Computed values

## Li2EuSiO4 (I-42m)
r²SCAN results
mean Bader basin volume (Li): 3.1 Å³
mean Bader basin volume (Eu): 17.7 Å³
mean Bader basin volume (Si): 2.8 Å³
mean Bader basin volume (O): 15.4 Å³

## C₅H₄ClNO₂ (#14)
r2SCAN+rVV10 results
hole mass (along a): 1.4 m_e

## calcium silver tin selenide (CaAg₂SnSe₄) (#23)
r2SCAN+rVV10 shifted to the HSE06 gap results
computed onset above band gap: 1.16 eV
onset of direct absorption at 10 per μm: 2.60 eV
direct absorption at 589 nm: 2.1 per μm
efficiency of an ideal solar cell 0.5 μm thick by direct absorption: 8.6 %

## intermetallic V₂FePt (#123)
r²SCAN results
bulk modulus: 217 GPa

## intermetallic PdPtAgZn (#99)
r²SCAN results
volume: 15.1 Å³/atom

## AlTi2O5 (Cmcm)
r2SCAN+U results
site moments (Ti): 0.34 μB

## C₈H₈Br₂CoN₂S₂ (#15)
r2SCAN+rVV10 results
hole mass (at 9° from a): 6.5 m_e
hole mass (at 9° from the normal to the ab plane): 14 m_e

## barium strontium manganese bromide (BaSr₂MnBr₈) (#10)
r2SCAN+U+rVV10 results
mean electron effective mass: 0.45 m_e

## Tl2Cd(CO3)2 (R-3m)
r2SCAN+rVV10 results
electron mass (in the ab plane): 0.48 m_e
electron mass (along c): 1.5 m_e

## intermetallic Ir₄Zn (#87), Mössbauer signal from 193Ir nuclei
r²SCAN results
isomer shift against Ir metal (Ir): -0.01 mm/s

## Ta3Mo5 (Immm)
r²SCAN results
shear modulus: 110 GPa
Young's modulus: 289 GPa
Poisson ratio: 0.31
density: 12.9 g/cm³
hydrostatic bulk modulus: 249 GPa
universal anisotropy index: 0.32

## ordered Y₃AsTe₀.₅S₁.₅ (#12)
r²SCAN results
formation energy: -2.00 eV/atom